Simulation summary

Within PBEsol, monoclinic Y₃LuCo₄ [Cm] is found to have a polycrystalline longitudinal elastic wave velocity v_l of 4.094 km s⁻¹, an aggregate shear-wave velocity V_S of 2.110 km s⁻¹ and a θ_D^el of 264.2 K. Th3P4-type Ti3N4 [I-43d] was studied in PET-OMat-S (machine-learned potential), where its polycrystalline longitudinal elastic wave velocity v_l equals 7.052 km s⁻¹, its aggregate shear-wave velocity V_S equals 4.004 km s⁻¹ and its θ_D^el equals 633.9 K. Within PBEsol, orthorhombic SrAg₂GaAl [Imm2] is found to have a polycrystalline longitudinal elastic wave velocity v_l of 3.778 km s⁻¹, an aggregate shear-wave velocity V_S of 1.702 km s⁻¹ and a θ_D^el of 205.7 K. monoclinic Ga₂AlP₂As [Cm] was studied in PBEsol, where its polycrystalline longitudinal elastic wave velocity v_l equals 5.993 km s⁻¹, its aggregate shear-wave velocity V_S equals 3.443 km s⁻¹ and its θ_D^el equals 412.5 K. Sc2Co2MnCuGe4 [C222] was studied in PBEsol, where its polycrystalline longitudinal elastic wave velocity v_l equals 5.480 km s⁻¹, its aggregate shear-wave velocity V_S equals 2.762 km s⁻¹ and its θ_D^el equals 375.7 K. SnPbTi2O6 [I4mm] was studied in PBEsol, where its polycrystalline longitudinal elastic wave velocity v_l equals 4.359 km s⁻¹, its aggregate shear-wave velocity V_S equals 2.465 km s⁻¹ and its θ_D^el equals 347.1 K. Sc6Ga2C [Fm-3m] was studied in PET-OMAD-S (machine-learned potential), where its polycrystalline longitudinal elastic wave velocity v_l equals 5.936 km s⁻¹, its aggregate shear-wave velocity V_S equals 3.598 km s⁻¹ and its θ_D^el equals 445.0 K. Within PET-OMat-S (machine-learned potential), CaLaCuGa [F-43m] is found to have a polycrystalline longitudinal elastic wave velocity v_l of 3.850 km s⁻¹, an aggregate shear-wave velocity V_S of 2.071 km s⁻¹ and a θ_D^el of 236.1 K.